{"compound": "ZnInGaO4", "space_group": "R3m", "system": "V on Zn's site, ordered model, charge +3", "method": "r2SCAN meta-GGA", "V displacement from the ideal lattice site [Å]": 0.09}